Calculations on the gas-phase dissociative electron attachment e⁻ + Ir(NH2)2 → Ir(NH2) + NH2⁻ with r2SCAN-D4//ωB97X-D3(BJ) (remark: not checked against measurements) yield a thermodynamic threshold (T = 0 K) of 3.14 eV.

Calculations on the electron-induced loss of a singly charged chlorine cation from gas-phase TiCl3(OCH2CF3) leaving neutral TiCl2(OCH2CF3) and 2 free electrons with r2SCAN-D4//ωB97X-D3(BJ) (remark: not checked against measurements) yield a thermodynamic threshold (T = 0 K) of 17.27 eV.

With PBE0-D3(BJ)//ωB97X-D3(BJ), we obtain for the gas-phase dissociative ionization e⁻ + PtMe3(OH) → PtMe2(OH) + CH3⁺ + 2 e⁻ (remark: not checked against measurements) a thermodynamic threshold (T = 0 K) of 12.03 eV.

With ωB97M-V//ωB97X-D3(BJ), we obtain for the gas-phase ion-pair formation e⁻ + BH2(SiMe3) → BH2⁻ + SiMe3⁺ + e⁻ (remark: not checked against measurements; a ground state's spin is unsure) a thermodynamic threshold (T = 0 K) of 9.57 eV.

Calculations on dissociative electron ionisation of an isolated SbCl2 molecule into SbCl⁺, atomic chlorine and 2 outgoing electrons with B2GP-PLYP-D3(BJ)//ωB97X-D3(BJ) (remark: not checked against measurements) yield a thermodynamic threshold (T = 0 K) of 11.51 eV.

With ωB97M-V//ωB97X-D3(BJ), we obtain for the electron-induced loss of a singly charged fluorine cation from gas-phase ReO2F2 leaving neutral ReO2F and 2 free electrons (remark: not checked against measurements) a thermodynamic threshold (T = 0 K) of 21.61 eV.

Calculations on the gas-phase ion-pair formation e⁻ + Ti(OMe)4(OH2) → Ti(OMe)4⁻ + H2O⁺ + e⁻ with PBE0-D3(BJ)//ωB97X-D3(BJ) (remark: not checked against measurements) yield a thermodynamic threshold (T = 0 K) of 12.37 eV.

With PBE0-D3(BJ)//ωB97X-D3(BJ), we obtain for the gas-phase ion-pair formation e⁻ + CF3CF=CH2 → CF3⁻ + CH2=CF⁺ + e⁻ (parent molecule: 2,3,3,3-tetrafluoropropene) (remark: not checked against measurements) a thermodynamic threshold (T = 0 K) of 11.72 eV.

With B2GP-PLYP-D3(BJ)//ωB97X-D3(BJ), we obtain for the gas-phase ion-pair formation e⁻ + SiMe2 → SiMe⁺ + CH3⁻ + e⁻ (remark: not checked against measurements) a thermodynamic threshold (T = 0 K) of 10.06 eV.

With PBE0-D3(BJ)//ωB97X-D3(BJ), we obtain for the gas-phase ion-pair dissociation e⁻ + SF3Br → SF2Br⁺ + F⁻ + e⁻ (remark: not checked against measurements) a thermodynamic threshold (T = 0 K) of 8.48 eV.

Calculations on the gas-phase ion-pair formation e⁻ + GeCl2(OiPr) → GeCl(OiPr)⁺ + Cl⁻ + e⁻ with PBE0-D3(BJ)//ωB97X-D3(BJ) (remark: not checked against measurements) yield a thermodynamic threshold (T = 0 K) of 7.67 eV.

Calculations on the gas-phase dissociative ionization e⁻ + InH(NH3) → InH⁺ + NH3 + 2 e⁻ with CCSD(T)//ωB97X-D3(BJ) (remark: not checked against measurements) yield a thermodynamic threshold (T = 0 K) of 8.38 eV.